Formula, Symmetry, Case, Functional, Remark, net magnetic moment μ [μB per atom]
hexagonal vanadium monoselenide, "P63/mmc, #194", -, DFT (PBEsol), not the ground state, 1.0
tetragonal nickel monoaluminide, "P4/mmm, #123", same cell size and shape as NiZn, WC, -, 0.0